Simulation summary

Compound & Space group & Case & Functional & Remark & Result \\
\hline
hexagonal lanthanum oxide & - & tin dopant on a lanthanum site, charge +1, on the O site with 4 La at 2.37 to 2.45 Å, atom: O with 1 Sn at 2.19 Å and 4 La at 2.61 to 2.86 Å, 2.2 Å from the defect & PBEsol ΔSCF on r2SCAN geometries & such values missed their lab check & core-level O 1s binding-energy shift (relative to the same site in the perfect crystal) 0.48 eV; core-level O 1s binding-energy shift (relative to the mean over O's sites in the perfect crystal) 0.22 eV \\
Al(acac)Cl2 adsorbed on Al/Ni-terminated NiAl(110) & - & acac: acetylacetonate & r2SCAN+rVV10//rev-vdW-DF2 & the same calculation in rev-vdW-DF2 missed its lab check & adsorption energy (negative if bound) -1.14 eV; formation energy (against Al(s), CH4(g), H2O(g), HCl(g) and H2(g)) 0.42 eV \\
the gas-phase dissociative electron attachment e⁻ + GaH2(OEt) → GaH2⁻ + OEt & - & - & CCSD(T)//ωB97X-D3(BJ) & not checked against measurements; a structure keeps a stray imaginary mode & thermochemical threshold energy at 0 K 2.94 eV \\
rhombohedral lithium niobate & R3c & interstitial silicon atom & hybrid DFT (HSE06) & the guest may have taken a host atom's site; this charge state isn't settled & distance from the Si atom to its nearest neighbour, O (charge +4) 1.79 Å \\
CoSi$_{2}$ (cobalt disilicide) & Fm$\bar{3}$m & palladium dopant on a silicon site & DFT (PBEsol) & not checked against measurements & formation energy relative to that of Pd's most stable site (extreme Co-rich limit, where a native defect costs no energy) 1.26 eV; formation energy relative to that of Pd's most stable site (extreme Si-rich limit, where a native defect costs no energy) 2.54 eV; formation energy relative to that of Pd's most stable site (chemical potentials midway between their two extremes) 1.90 eV \\
S-substitutional Te in freestanding ML 1T-SnS$_{2}$ & - & - & dielectric-dependent range-separated hybrid r2SCAN & a further charge may be stable & most stable charge with Fermi level in mid gap 0.00 e; highest stable charge 2 e; lowest stable charge 0.00 e \\
gas-phase dissociation pyridazine⁺ → C4H3N2⁺ (SMILES [c]1ccnnc1) + H & - & - & ωB97M-V//ωB97X-D3(BJ) & not checked against measurements; spin-contaminated & dissociation energy at 0 K 4.68 eV \\
single Cl$_{2}$ molecule on freestanding graphene with a pore formed by removing one six-carbon ring and capping each of the 6 edge atoms with one H & - & - & r2SCAN+rVV10 & r2SCAN+rVV10 missed its lab check on the few such cases measured; the molecule can also react with the sheet & adsorption energy (in its physisorption well, negative if bound) -0.310 eV \\
bulk GaAs (F-43m) in which 3.12% of the arsenic sites are occupied by carbon (impurity density 6.9×10²⁰ cm⁻³) & - & periodically repeated neutral dopants, lattice constants fixed at the undoped r2SCAN values, no SOC & LAK on r2SCAN geometries & the same calculation in HSE06 missed its lab check & rise of the absorption edge (undoped host with as many holes in rigid bands) 0.415 eV; optical effective mass (undoped host with as many holes in rigid bands) 0.426 m_e; unscreened plasma energy (undoped host with as many holes in rigid bands) 1.49 eV \\
the gas-phase reaction CoCp(CO)2 + Si(CH3)(OSiH3)3 → Co(CH3)(CO)2 + Si(OSiH3)3(cyclo[CHCHCHCHCH]) & - & second reactant: a molecular model of a methyl; surface modeled: a low-k organosilicate & r2SCAN-D4//ωB97X-D3(BJ) & not checked against measurements & transition-state enthalpy at 298 K (relative to the separated reactants, singlet path, step 2 of 2) 247.2 kJ/mol \\
one Nb atom on a free-standing trigonal-prismatic (1H) NbS$_{2}$ monolayer lacking one S atom in the upper face and the S atom directly beneath it & - & - & RPBE on rev-vdW-DF2 geometries & the same calculation in r2SCAN+rVV10 missed its lab check; a lower state that displaces an atom of the sheet isn't counted & binding energy (at its deepest site, against the free atom, positive if bound) 6.01 eV; energy relative to an adatom on the pristine sheet (at its deepest site) 0.35 eV \\
substitutional I on one Si site 0.5 Å below the Si-terminated (112) surface of tetragonal WSi$_{2}$ & - & optimized geometry has I off its nominal site & rev-vdW-DF2 & - & height of I above the clean surface's top atoms 1.18 Å; displacement of I from the lattice site 1.99 Å; distance from I to the nearest Si 2.63 Å; distance from I to the nearest W 2.88 Å; Bader charge of I -0.36 e; largest displacement of a host atom 0.55 Å \\
N adatom on fcc Al(111), one per surface cell & - & surface cell area 111 Å² & DFT (r2SCAN) & - & mean Al-N bond length between added atoms and the substrate 1.90 Å \\
amorphous In-Ga-Zn oxide (In:Ga:Zn = 3:2:1) & - & O atom (bonded to 1 In and 2 Ga; 3.50 Å from the defect) at interstitial H (charge -1; as H on metal; nearest metals Zn at 1.8 Å, In at 1.9 Å, Ga at 2.9 Å, Zn at 3.1 Å and In at 3.1 Å) & HSE06 on r2SCAN geometries & such values missed their lab check; a learned potential made the glass; usually not the lowest form at this charge & quadrupole coupling C_Q of ¹⁷O -3.74 MHz \\
a-InGaZnO (In:Ga:Zn = 3:1:1) & - & O atom (of a hydroxyl; neighbours Zn at 1.97 Å (which has 4 O), In at 2.20 Å (6 O); H at 0.988 Å; 0.99 Å from the defect) at interstitial H (charge +1; as a hydroxyl; nearest metals Zn at 2.4 Å, In at 2.6 Å, Ga at 2.7 Å, In at 3.1 Å and In at 3.1 Å) & HSE06 ΔSCF on r2SCAN geometries & a learned potential made the glass; without the cell's charged background, about 0.2 eV higher per unit of positive charge & core-level O 1s binding-energy shift (relative to its element's mean in the defect-free film) 0.59 eV \\
amorphous-phase InGaZnO$_{4}$ & - & O atom (neighbours Ga at 1.85 Å (which has 4 O), Zn at 1.87 Å (3 O), In at 2.27 Å (6 O), In at 2.39 Å (6 O); 3.02 Å from the defect) at an O vacancy (charge 0; the missing O was bonded to 2 Ga and 1 Zn; nearest metals Ga at 1.6 Å, Ga at 1.6 Å, Zn at 2.0 Å, Zn at 3.8 Å and In at 3.8 Å), 1 eV broadening applied, energy calibrant: measured ZnO peak & LAK with a full core hole on r2SCAN geometries & not checked against measurements; a learned potential made the glass & peak cross-section of the O K-edge absorption (1st of 3 peaks) 0.95 Mb; peak cross-section of the O K-edge absorption (2nd of 3 peaks) 0.84 Mb; peak cross-section of the O K-edge absorption (3rd of 3 peaks) 0.38 Mb \\